Crystal, Symmetry, Case, Theory, Result
lutetium nickel borocarbide (LuNi2B2C), I4/mmm, -, PBEsol, cell volume per atom 10.3 Å³ per atom
In2GaAl3N6, Cm, +0.75% isotropic strain within the (001) plane, PET-MAD-S 1.6 (machine-learned potential), cell volume per atom 12.2 Å³ per atom
NiIn2, I4/mmm, -, RPBE, density of states N(E) averaged over approximately EF ± 0.2 eV 0.586 states/eV per atom
SrHgPBr, Pmm2, uniaxially strained by -2% along [001], PBE, min. optical phonon freq. at Γ (imag. as negative) 36.00 cm^-1